First-principles data

Ag6RuF12 (R-3) was studied in r2SCAN meta-GGA, where its net magnetization equals 0.00 μB/atom. Holes in YBi3V4O16 (C222) was studied in HSE06 + SOC, where its S (600 K, doping 1e+18 cm⁻³) equals 705 μV/K, its S (600 K, doping 1e+19 cm⁻³) equals 507 μV/K, its S (600 K, doping 1e+20 cm⁻³) equals 309 μV/K and its S (600 K, doping 1e+21 cm⁻³) equals 113 μV/K. FeP<sub>4</sub> (C222<sub>1</sub>, orthorhombic) was studied in r2SCAN meta-GGA, where its rms displacement u<sub>rms</sub> of Fe along [100] at T = 298 K equals 0.051 Å, its rms displacement of Fe along the b axis at 298 K equals 0.049 Å, its r.m.s. amplitude of thermal vibration of Fe along the c-axis at T = 298 K equals 0.052 Å, its rms displacement u<sub>rms</sub> of P along [100] at T = 298 K equals 0.057 Å, its rms displacement of P along the b axis at 298 K equals 0.061 Å and its r.m.s. amplitude of thermal vibration of P along the c-axis at T = 298 K equals 0.061 Å. Within r2SCAN meta-GGA, beta-WB is found to have a maximum phonon energy of 89 meV.